Task: estimate the transition-state theory on HSE06-D3(BJ)//r2SCAN+rVV10 result for the reaction RuCpEt(CO)2 → Ru(C5H5)Et(CO)* + CO (RuCpEt(CO)2 = dicarbonyl(cyclopentadienyl)(ethyl)ruthenium) at a full inhibitor layer of (dimethylamino)trimethylsilane (bound by SiMe3(NMe2) + H* → SiC3H9* + C2H7N; 0.7 per nm²) on methylated amorphous SiO₂ with 2.8 Si-CH₃/nm² and 1.4 OH/nm² (model of SiOCH) (1.45 nm² surface unit cell, gas-phase pressure of 10 Pa) (remark: not checked against measurements; an unconfirmed saddle; one patch of a glass that a learned potential made; the slab may have a lower form; with estimated vibrations).
Answer: log10 k_fwd (k_fwd in s⁻¹, adsorbed reactant) at 250 °C -9.7